Computed values

CsAlCl₂Br₂ (space group R3m) by PBEsol -> electron effective mass m* 0.46 m_e
Li₅BiO₅ (space group C2/m) by PBEsol -> electron effective mass m* 0.53 m_e
NaInHfF₆ (space group P312), +2% biaxial strain parallel to (101̄0) by AK13 (remark: doubtful) -> electron effective mass m* 2.51 m_e
Au₂ZnSiSe₄ (space group Pmn2₁), uniaxial ε_[001] = -3%, ε⊥ = 0 by r²SCAN (remark: doubtful) -> electron effective mass m* 0.35 m_e
GaSCl (space group Amm2) by LDA -> electron effective mass m* 0.35 m_e
Be₃Mg₃SeTe₅ (space group P3m1) by SCAN+rVV10 -> electron effective mass m* 0.42 m_e
scandium oxyiodide (space group C2/m), -3% equibiaxial strain in (100), other strain components zero by rVV10 -> electron effective mass m* 1.55 m_e
K4CuAgSbBi (space group Cm), +1.5% uniaxial strain along [001] by PBEsol -> electron effective mass m* 0.26 m_e
nitrogen (space group P1̄), uniaxial strain ∥ [010]: +1.5% by LDA -> electron effective mass m* 1.34 m_e
AgGaSe2O8 (space group C2/m), +3.6% uniaxial strain along [001] by r²SCAN -> electron effective mass m* 0.42 m_e
α-cristobalite SiO2 (space group P41212) by PBEsol -> electron effective mass m* 0.55 m_e [observed: SiO2 (amorphous): electron mass 0.5 m_e (film, tunnelling effective mass, thermally grown thin oxide, Fowler-Nordheim tunnelling)]
MgPbZn₂Te₄ (space group Amm2) by LAK (remark: doubtful) -> electron effective mass m* 0.25 m_e